Calculated properties

CaAg7Al5 in Imm2 / r2SCAN+rVV10 / density 6.83 g/cm³ / energy above competing phases 2 meV/atom / cohesive energy 3.48 eV/atom / states at Fermi level 0.29 per eV per atom
TiGeO3 in R-3, No. 148 / r2SCANh / static dielectric constant 26.7
BaCdSiS4 in Ama2 / r2SCAN+rVV10 / density 3.73 g/cm³ / energy above competing phases 9 meV/atom / cohesive energy 4.31 eV/atom
Lu2Si2O7 in C2/m / DFT (r2SCAN) / magnetic moment 0.00 μB/atom
RbLiHgTe2 in Pnma, No. 62 / HSE06+D3 / calculated least direct gap 1.54 eV / calculated band gap with spin-orbit coupling 1.26 eV / density 6.14 g/cm³ / energy above competing phases 34 meV/atom
boron monosulfide in R-3m, No. 166, temperature: 300 / r2SCAN+rVV10 / share of the heat-carrying phonons' scattering that is by four-phonon collisions at 300 K by the Boltzmann equation in r2SCAN 2.5 % / free path beyond which half of the heat is carried at 300 K by the Boltzmann equation in r2SCAN 261.1 nm
alpha-boron oxide / perturbation theory (r2SCAN) / electronic permittivity, as AMSET was given it 2.7
Hg2CdZnTe4 in I-42m, temperature: 600, bands: hse06, carriers: holes, doping: 19 / r2SCAN's bands fitted to HSE06's (with spin-orbit coupling) / band gap of the bands used, in HSE06 with spin-orbit coupling 0.58 eV
ReMn2B(113) surface in Cmcm, No. 63 / DFT (r2SCAN) / surface energy 2.96 J/m2
Sb12SiO20 in I23, No. 197 / hybrid DFT (HSE06) / volume 14.9 Å³/atom
Li6Ca2SnS6 in R-3, No. 148 / DFT (r2SCAN) / density 2.54 g/cm³ / energy above competing phases 32 meV/atom / cohesive energy 3.90 eV/atom
NiS2O6F2 in P-3, No. 147 / r2SCAN+U+rVV10 / shear modulus 22 GPa / Young's modulus 51 GPa
FrPaO3 in Pm-3m / DFT (r2SCAN) / formation energy -3.21 eV/atom
Li4Cd2P2Se in P-3m1, No. 164 / r2SCAN+D4 / density 3.91 g/cm³ / energy above competing phases 35 meV/atom
Ba5Nb2O9 in I4/mmm, No. 139 / DFT (r2SCAN) / density 6.28 g/cm³ / energy above competing phases 12 meV/atom / cohesive energy 6.02 eV/atom / states at Fermi level 0.18 per eV per atom
Al2IrO6 in P42/mnm / DFT (r2SCAN) / volume 9.5 Å³/atom